Simulation summary

Crystal & Space group & System & Method & Result \\
\hline
InZn$_{4}$Ag$_{3}$La$_{2}$ & P$\bar{4}$m2 & neutral Ag monovacancy (4-fold site), 30 atoms/cell & r2SCAN & mean outward displacement of first-shell atoms from the defect site -0.048 Å; largest host-atom relaxation distance 0.235 Å \\
baddeleyite-type TaNO & - & (110) surface plane, 3.5 Å slab & r2SCAN & E$_{vac}$ − E$_{VBM}$ 5.90 eV \\